Calculated properties

crystal & symmetry & case & functional & result \\
\hline
Ta₆W intermetallic & C2/m, no. 12 & - & r²SCAN & density of states within about 0.2 eV of the Fermi level 1.090 states/eV per atom \\
WTi intermetallic & Cmm2, no. 35 & - & PBEsol & density of states within about 0.2 eV of the Fermi level 1.344 states/eV per atom \\
Rh4Zn3As & I4/mmm & on the lattice of Rh4Zn3Sb & HSE06 & density of states within about 0.2 eV of the Fermi level 0.174 states/eV per atom \\
Pb₂Hg₃SeTe₄ & Immm, no. 71 & - & EV93 & density of states within about 0.2 eV of the Fermi level 0.354 states/eV per atom \\
NiCuAl₄ intermetallic & C2/m, no. 12 & - & HSE12s & density of states within about 0.2 eV of the Fermi level 0.293 states/eV per atom \\
Ca3Ag2Sn & P4/mmm & on the lattice of Ca3Ag2Ga & LDA & density of states within about 0.2 eV of the Fermi level 0.472 states/eV per atom \\
MnCo₄Pt intermetallic & P2/m, no. 10 & - & r²SCAN & density of states within about 0.2 eV of the Fermi level 0.642 states/eV per atom; spin polarisation near the Fermi level -50.72 %; largest spin moment on one atom 3.694 μB \\
V₂W₂C₃ (vanadium tungsten carbide) & C2/m, no. 12 & - & mBEEF & density of states within about 0.2 eV of the Fermi level 0.507 states/eV per atom \\